Relaxed structures from a DFT study of chd adsorbed on Mo/Si-terminated tetragonal MoSi2(110)

They can include metastable forms and reference structures, such as a clean host or a free molecule. Learned potentials proposed many of the starting structures, and made any amorphous part.

A slab (C6H8Mo28Si56), relaxed in rev-vdW-DF2 with the first 42 atoms held:
98
Lattice="12.0174 0 0 -6.0044 10.4182 0 0 0 25" pbc="T T F"
Si 10.746 0.245 6
Mo 8.155 0.744 6
Si 5.564 1.243 6
Si 3.021 1.733 6
Mo 0.43 2.232 6
Si 9.857 2.732 6
Si 7.314 3.222 6
Mo 4.723 3.721 6
Si 2.132 4.22 6
Si -0.411 4.71 6
Mo -3.002 5.209 6
Si 6.424 5.708 6
Si 3.881 6.198 6
Mo 1.29 6.697 6
Si -1.301 7.197 6
Si -3.844 7.686 6
Mo 5.583 8.186 6
Si 2.992 8.685 6
Si 0.449 9.175 6
Mo -2.142 9.674 6
Si -4.733 10.173 6
Mo 0 0 8.274
Si 9.426 0.499 8.274
Si 6.884 0.989 8.274
Mo 4.293 1.488 8.274
Si 1.702 1.988 8.274
Si -0.841 2.477 8.274
Mo 8.585 2.977 8.274
Si 5.994 3.476 8.274
Si 3.451 3.966 8.274
Mo 0.86 4.465 8.274
Si -1.731 4.964 8.274
Si 7.744 5.454 8.274
Mo 5.153 5.953 8.274
Si 2.562 6.452 8.274
Si 0.019 6.942 8.274
Mo -2.572 7.441 8.274
Si 6.854 7.941 8.274
Si 4.312 8.431 8.274
Mo 1.721 8.93 8.274
Si -0.871 9.429 8.274
Si -3.413 9.919 8.274
Mo 8.159 0.741 10.503
Mo 0.433 2.234 10.512
Mo -3.004 5.21 10.506
Mo 1.29 6.703 10.507
Mo 5.585 8.194 10.512
Mo -2.141 9.659 10.503
Si 10.748 0.254 10.558
Si 5.563 1.225 10.577
Si 3.02 1.719 10.589
Si 9.863 2.73 10.561
Si 7.315 3.217 10.558
Si 2.118 4.228 10.555
Si -0.428 4.715 10.554
Si 6.426 5.725 10.587
Si 3.892 6.217 10.589
Si -1.298 7.192 10.562
Si -3.843 7.686 10.555
Si 2.997 8.688 10.556
Si 0.447 9.174 10.559
Si -4.726 10.176 10.553
Mo 4.719 3.736 10.655
Mo 0.01 0.018 12.701
Mo 4.303 1.395 12.748
Mo 8.59 2.961 12.695
Mo 0.82 4.49 12.688
Mo -2.574 7.43 12.706
Mo 1.725 8.921 12.704
Si 9.419 0.497 12.81
Si 6.937 0.963 12.786
Si 1.67 1.989 12.839
Si -0.824 2.495 12.819
Si -1.772 4.96 12.823
Si 7.762 5.459 12.8
Mo 5.207 6.085 12.839
Si 2.54 6.456 12.787
Si 0.043 6.951 12.816
Si 6.872 7.978 12.783
Si 4.32 8.489 12.803
Si -0.888 9.4 12.805
Si -3.394 9.914 12.796
Si 6.059 3.462 12.903
Si 3.278 3.958 12.899
C 5.152 3.077 14.614
H 4.777 1.996 14.715
C 3.941 3.988 14.72
C 4.324 5.405 14.983
H 3.518 6.112 15.208
H 7.615 4.8 15.282
C 5.649 5.748 15.269
H 3.175 3.594 15.416
H 5.843 6.782 15.569
H 6.975 2.576 15.724
C 6.129 3.282 15.784
C 6.643 4.733 15.805
H 5.587 3.061 16.723
H 6.865 5.021 16.848

A slab (C6H8Mo28Si56), relaxed in rev-vdW-DF2 with the first 42 atoms held:
98
Lattice="12.0174 0 0 -6.0044 10.4182 0 0 0 25" pbc="T T F"
Si 10.746 0.245 6
Mo 8.155 0.744 6
Si 5.564 1.243 6
Si 3.021 1.733 6
Mo 0.43 2.232 6
Si 9.857 2.732 6
Si 7.314 3.222 6
Mo 4.723 3.721 6
Si 2.132 4.22 6
Si -0.411 4.71 6
Mo -3.002 5.209 6
Si 6.424 5.708 6
Si 3.881 6.198 6
Mo 1.29 6.697 6
Si -1.301 7.197 6
Si -3.844 7.686 6
Mo 5.583 8.186 6
Si 2.992 8.685 6
Si 0.449 9.175 6
Mo -2.142 9.674 6
Si -4.733 10.173 6
Mo 0 0 8.274
Si 9.426 0.499 8.274
Si 6.884 0.989 8.274
Mo 4.293 1.488 8.274
Si 1.702 1.988 8.274
Si -0.841 2.477 8.274
Mo 8.585 2.977 8.274
Si 5.994 3.476 8.274
Si 3.451 3.966 8.274
Mo 0.86 4.465 8.274
Si -1.731 4.964 8.274
Si 7.744 5.454 8.274
Mo 5.153 5.953 8.274
Si 2.562 6.452 8.274
Si 0.019 6.942 8.274
Mo -2.572 7.441 8.274
Si 6.854 7.941 8.274
Si 4.312 8.431 8.274
Mo 1.721 8.93 8.274
Si -0.871 9.429 8.274
Si -3.413 9.919 8.274
Mo 8.152 0.744 10.512
Mo 0.43 2.233 10.501
Mo -2.998 5.214 10.51
Mo 1.288 6.701 10.508
Mo 5.581 8.193 10.512
Mo -2.148 9.661 10.502
Si 10.742 0.251 10.558
Si 5.56 1.227 10.589
Si 3.018 1.717 10.576
Si 9.872 2.729 10.55
Si 7.329 3.223 10.554
Si 2.131 4.22 10.557
Si -0.415 4.714 10.562
Si 6.421 5.729 10.59
Si 3.884 6.216 10.587
Si -1.296 7.195 10.559
Si -3.847 7.687 10.556
Si 2.987 8.689 10.558
Si 0.443 9.173 10.557
Si -4.729 10.176 10.558
Mo 4.733 3.735 10.656
Mo -0.006 0.009 12.702
Mo 4.255 1.405 12.747
Mo 8.631 2.975 12.688
Mo 0.859 4.469 12.693
Mo -2.573 7.429 12.701
Mo 1.707 8.931 12.711
Si 9.404 0.502 12.813
Si 6.916 0.98 12.838
Si 1.648 1.988 12.787
Si -0.814 2.489 12.81
Si -1.739 4.974 12.824
Si 7.769 5.455 12.79
Mo 5.149 6.096 12.839
Si 2.546 6.473 12.799
Si 0.043 6.934 12.817
Si 6.87 7.984 12.795
Si 4.302 8.474 12.785
Si -0.9 9.412 12.798
Si -3.405 9.899 12.809
Si 6.152 3.411 12.898
Si 3.389 3.977 12.906
C 4.088 3.285 14.616
H 4.035 2.142 14.714
C 5.551 3.68 14.72
C 5.722 5.139 14.984
H 6.732 5.495 15.214
H 2.439 5.793 15.279
C 4.617 5.949 15.267
H 6.117 3.029 15.415
H 4.819 6.981 15.566
H 2.213 3.493 15.734
C 3.26 3.836 15.788
C 3.318 5.374 15.804
H 3.686 3.433 16.725
H 3.217 5.728 16.846

A slab (C6H8Mo28Si56), relaxed in rev-vdW-DF2 with the first 42 atoms held:
98
Lattice="12.0174 0 0 -6.0044 10.4182 0 0 0 25" pbc="T T F"
Si 10.746 0.245 6
Mo 8.155 0.744 6
Si 5.564 1.243 6
Si 3.021 1.733 6
Mo 0.43 2.232 6
Si 9.857 2.732 6
Si 7.314 3.222 6
Mo 4.723 3.721 6
Si 2.132 4.22 6
Si -0.411 4.71 6
Mo -3.002 5.209 6
Si 6.424 5.708 6
Si 3.881 6.198 6
Mo 1.29 6.697 6
Si -1.301 7.197 6
Si -3.844 7.686 6
Mo 5.583 8.186 6
Si 2.992 8.685 6
Si 0.449 9.175 6
Mo -2.142 9.674 6
Si -4.733 10.173 6
Mo 0 0 8.274
Si 9.426 0.499 8.274
Si 6.884 0.989 8.274
Mo 4.293 1.488 8.274
Si 1.702 1.988 8.274
Si -0.841 2.477 8.274
Mo 8.585 2.977 8.274
Si 5.994 3.476 8.274
Si 3.451 3.966 8.274
Mo 0.86 4.465 8.274
Si -1.731 4.964 8.274
Si 7.744 5.454 8.274
Mo 5.153 5.953 8.274
Si 2.562 6.452 8.274
Si 0.019 6.942 8.274
Mo -2.572 7.441 8.274
Si 6.854 7.941 8.274
Si 4.312 8.431 8.274
Mo 1.721 8.93 8.274
Si -0.871 9.429 8.274
Si -3.413 9.919 8.274
Mo 0.428 2.231 10.507
Mo 4.719 3.722 10.505
Mo -3.001 5.217 10.508
Mo 1.29 6.689 10.513
Mo 5.586 8.18 10.505
Mo -2.142 9.675 10.507
Si 10.742 0.236 10.573
Mo 8.15 0.732 10.619
Si 5.56 1.24 10.563
Si 3.006 1.738 10.555
Si 9.857 2.736 10.574
Si 7.319 3.231 10.568
Si 2.131 4.213 10.562
Si -0.418 4.708 10.559
Si 6.43 5.708 10.559
Si 3.88 6.195 10.556
Si -1.299 7.199 10.553
Si -3.847 7.691 10.562
Si 2.976 8.678 10.59
Si 0.457 9.162 10.59
Si -4.719 10.169 10.558
Mo 4.265 1.504 12.686
Mo 8.593 3.06 12.726
Mo 0.856 4.459 12.709
Mo 5.157 5.951 12.709
Mo -2.565 7.459 12.702
Mo -5.986 10.395 12.686
Si 1.669 1.973 12.82
Si -0.8 2.494 12.806
Si 5.969 3.497 12.773
Si 3.47 3.967 12.812
Si -1.75 4.998 12.811
Si 7.777 5.502 12.812
Si 2.567 6.408 12.797
Si 0.006 6.925 12.787
Si 6.824 7.944 12.817
Si 4.315 8.418 12.761
Mo 1.703 8.805 12.844
Si -0.883 9.438 12.789
Si -3.379 9.919 12.833
Si 9.563 0.621 13.02
Si 6.804 1.059 12.953
C 9.571 0.152 14.929
C 6.888 0.852 14.89
H 8.031 2.739 14.85
C 2.577 9.435 14.997
C 1.225 9.81 15.037
H 4.593 10.202 15.124
H 5.854 1.031 15.233
H 2.875 8.486 15.455
H 0.494 9.135 15.489
C 7.857 1.864 15.553
C 9.207 1.254 15.92
H 9.988 2.032 15.951
H 7.392 2.35 16.426
H 9.146 0.812 16.932

A slab (C6H8Mo28Si56), relaxed in rev-vdW-DF2 with the first 42 atoms held:
98
Lattice="12.0174 0 0 -6.0044 10.4182 0 0 0 25" pbc="T T F"
Si 10.746 0.245 6
Mo 8.155 0.744 6
Si 5.564 1.243 6
Si 3.021 1.733 6
Mo 0.43 2.232 6
Si 9.857 2.732 6
Si 7.314 3.222 6
Mo 4.723 3.721 6
Si 2.132 4.22 6
Si -0.411 4.71 6
Mo -3.002 5.209 6
Si 6.424 5.708 6
Si 3.881 6.198 6
Mo 1.29 6.697 6
Si -1.301 7.197 6
Si -3.844 7.686 6
Mo 5.583 8.186 6
Si 2.992 8.685 6
Si 0.449 9.175 6
Mo -2.142 9.674 6
Si -4.733 10.173 6
Mo 0 0 8.274
Si 9.426 0.499 8.274
Si 6.884 0.989 8.274
Mo 4.293 1.488 8.274
Si 1.702 1.988 8.274
Si -0.841 2.477 8.274
Mo 8.585 2.977 8.274
Si 5.994 3.476 8.274
Si 3.451 3.966 8.274
Mo 0.86 4.465 8.274
Si -1.731 4.964 8.274
Si 7.744 5.454 8.274
Mo 5.153 5.953 8.274
Si 2.562 6.452 8.274
Si 0.019 6.942 8.274
Mo -2.572 7.441 8.274
Si 6.854 7.941 8.274
Si 4.312 8.431 8.274
Mo 1.721 8.93 8.274
Si -0.871 9.429 8.274
Si -3.413 9.919 8.274
Mo 8.149 0.728 10.533
Mo 0.429 2.231 10.514
Mo 4.721 3.721 10.513
Mo -3.002 5.209 10.512
Mo 1.295 6.714 10.531
Mo 5.585 8.186 10.518
Mo -2.143 9.675 10.517
Si 10.749 0.244 10.564
Si 5.559 1.244 10.566
Si 3.017 1.736 10.568
Si 9.856 2.731 10.567
Si 7.314 3.223 10.564
Si 2.131 4.219 10.565
Si -0.412 4.709 10.565
Si 6.428 5.706 10.565
Si 3.884 6.198 10.566
Si -1.303 7.194 10.566
Si -3.844 7.685 10.571
Si 2.994 8.68 10.586
Si 0.455 9.176 10.589
Si -4.731 10.175 10.569
Mo 12.015 0 12.716
Mo 4.287 1.494 12.719
Mo 8.583 2.964 12.717
Mo 0.859 4.477 12.711
Mo 5.164 5.95 12.711
Mo -2.569 7.438 12.719
Si 9.415 0.506 12.807
Si 6.884 1.04 12.811
Si 1.67 1.998 12.828
Si -0.819 2.479 12.829
Si 5.97 3.485 12.822
Si 3.471 3.969 12.826
Si -1.752 4.962 12.82
Si 7.774 5.446 12.824
Si 2.545 6.427 12.821
Si 0.037 6.936 12.821
Si 6.834 7.942 12.834
Si 4.361 8.425 12.835
Si -0.921 9.424 12.805
Si -3.392 9.919 12.835
Mo 1.713 8.924 12.86
H 2.933 6.234 15.135
C 1.081 8.611 15.201
C 2.139 9.547 15.216
H 7.902 0.192 15.255
H 0.068 9.025 15.261
H 0.596 6.519 15.594
C 3.441 9.162 15.756
H 4.212 9.937 15.825
C 1.25 7.322 15.98
C 2.694 6.818 16.06
C 3.704 7.909 16.183
H 4.695 7.659 16.571
H 2.798 6.081 16.873
H 0.894 7.538 17.007

A slab (C6H8Mo28Si56), relaxed in rev-vdW-DF2 with the first 42 atoms held:
98
Lattice="12.0174 0 0 -6.0044 10.4182 0 0 0 25" pbc="T T F"
Si 10.746 0.245 6
Mo 8.155 0.744 6
Si 5.564 1.243 6
Si 3.021 1.733 6
Mo 0.43 2.232 6
Si 9.857 2.732 6
Si 7.314 3.222 6
Mo 4.723 3.721 6
Si 2.132 4.22 6
Si -0.411 4.71 6
Mo -3.002 5.209 6
Si 6.424 5.708 6
Si 3.881 6.198 6
Mo 1.29 6.697 6
Si -1.301 7.197 6
Si -3.844 7.686 6
Mo 5.583 8.186 6
Si 2.992 8.685 6
Si 0.449 9.175 6
Mo -2.142 9.674 6
Si -4.733 10.173 6
Mo 0 0 8.274
Si 9.426 0.499 8.274
Si 6.884 0.989 8.274
Mo 4.293 1.488 8.274
Si 1.702 1.988 8.274
Si -0.841 2.477 8.274
Mo 8.585 2.977 8.274
Si 5.994 3.476 8.274
Si 3.451 3.966 8.274
Mo 0.86 4.465 8.274
Si -1.731 4.964 8.274
Si 7.744 5.454 8.274
Mo 5.153 5.953 8.274
Si 2.562 6.452 8.274
Si 0.019 6.942 8.274
Mo -2.572 7.441 8.274
Si 6.854 7.941 8.274
Si 4.312 8.431 8.274
Mo 1.721 8.93 8.274
Si -0.871 9.429 8.274
Si -3.413 9.919 8.274
Mo 8.167 0.743 10.516
Si 9.832 2.737 10.522
Mo 4.737 3.714 10.509
Si -0.426 4.731 10.547
Mo -3.006 5.215 10.505
Mo 1.288 6.694 10.518
Mo 5.587 8.19 10.513
Mo -2.131 9.671 10.506
Si 10.749 0.242 10.589
Si 5.587 1.238 10.56
Si 3.05 1.738 10.55
Mo 0.439 2.237 10.564
Si 7.298 3.228 10.567
Si 2.137 4.219 10.643
Si 6.416 5.711 10.572
Si 3.879 6.184 10.578
Si -1.296 7.198 10.563
Si -3.852 7.686 10.565
Si 2.998 8.681 10.558
Si 0.454 9.175 10.569
Si -4.731 10.168 10.573
Mo 4.316 1.452 12.704
Si -0.949 2.554 12.686
Mo 8.566 2.997 12.704
Mo 5.138 5.966 12.728
Mo -2.571 7.441 12.707
Mo 1.737 8.921 12.713
Mo 0.007 -0.001 12.763
Si 6.931 0.985 12.826
Si 1.82 1.951 12.812
Si 5.92 3.483 12.841
Mo 0.794 4.461 12.795
Si -1.794 4.986 12.819
Si 7.751 5.463 12.815
Si 2.525 6.4 12.811
Si 0.051 6.975 12.82
Si 6.83 7.947 12.828
Si 4.328 8.455 12.791
Si -0.877 9.416 12.822
Si -3.364 9.879 12.778
Si 9.408 0.51 12.866
Si 3.465 3.977 13.248
C 1.035 1.704 14.598
H 0.187 0.939 14.693
C 0.467 3.101 14.774
H 4.034 1.908 14.969
C 2.903 3.788 15.128
C 1.428 4.115 15.053
H -0.52 3.217 15.245
H 2.411 0.357 15.636
C 3.246 2.364 15.64
H 1.079 5.001 15.59
C 2.056 1.399 15.704
H 3.42 4.555 15.723
H 3.747 2.412 16.621
H 1.543 1.502 16.678
